Computed values

DFT (r2SCAN) gives diffusion of the pair of substitutional B and a vacancy on Si sites along the (011) twin boundary in C54 TiSi2 (lattice parameters labelled so that a < b < c) (remark: not checked against measurements) a point-defect segregation energy from bulk TiSi2 (negative if exothermic) of -0.35 eV.